Computed values

Within PBEsol, monoclinic Sc2In2N3F3 (No. 5) is found to have an onset of strong absorption (10 per μm) of 2.726 eV, a reflectance at 589 nm of 22.91 %, a refractive index at 589 nm of 2.834, an extinction coefficient at 589 nm of 0.081, a refractive index at 193 nm of 1.727 and an extinction coefficient at 193 nm of 1.318.
MgGeAs2 (I-42d) was studied in OFR2, where its volume equals 24.3 Å³/atom.
rhombohedral NaGeP (No. 160) was studied in HSE06, where its electron effective mass equals 0.28 m_e.
triclinic TeSe (No. 1) (uniaxial [100] strain of -0.5%) was studied in HSE06+D3 (remark: doubtful: the step to a band edge, which was taken from another method's bands, may not hold here), where its calculated smallest direct gap equals 1.547 eV. Measurements on unstrained Se0.5Te0.5 (alloy, P3121) find an optical gap of 0.75 eV (approximate, nominal composition, optical absorption).
triclinic C18H10S4 (No. 2) (at a pressure of 6 GPa) was studied in GW (G0W0 from r2SCAN), where its calculated band gap equals 1.32 eV.
Within MACE-MPA-0 (machine-learned potential), Ga2ScAl3N4P2 (Cm) (-1% biaxial strain in the (001) plane) is found to have a volume of 14.6 Å³/atom.
Within revTPSS, trigonal In6Ag2Ga (No. 164) (lattice parameters set to Mg6Ag2Ga values) is found to have a density of states within about 0.2 eV of the Fermi level of 0.338 states/eV per atom.
thiourea (CH4N2S) (No. 62) (at a pressure of 3 GPa) was studied in rVV10, where its lowest optical phonon at the zone centre (negative if imaginary) equals 33.37 cm⁻¹.
Hg5Mg2Te7 (R-3m) was studied in PBEsol, where its formation energy equals -0.26 eV/atom.
Nb2MnFeIr2Al2 (P-4m2) (-0.75% biaxial strain in the (001) plane) was studied in HISS (remark: doubtful: the cells may be in different spin or electronic states, so their differences needn't come from the stated change), where its calculated band gap equals 0.00 eV.
Within HSE06, Au4Si2TeSe5 (Cm) (on the lattice of Ag4Si2TeSe5) is found to have a calculated smallest direct gap of 0.358 eV.
La2FeIr4Sn3 (P-4m2) (on the lattice of La2FeIr4Ge3) was studied in mBEEF, where its magnetic moment equals 0.25 μB/atom.